infinite-layer LaNiO₂, -2% isotropic strain within the (100) plane / PBEsol+DMFT / largest lasting moment of a d shell in the paramagnet: 0.754 μB / largest instantaneous moment of a d shell: 1.080 μB
tetragonal GaMoO₄F (P4/nmm, tetragonal) / HSE12s / bulk modulus: 107 GPa
cubic CaAg₂La (Fm3̄m, cubic) / PET-OMAD-S (machine-learned potential) (remark: without LO-TO splitting) / highest zone-center phonon: 161 cm⁻¹
monoclinic ordered InP₀.₆As₀.₂Sb₀.₂ (Cm, monoclinic) / r2SCAN / volume: 28 Å³ per atom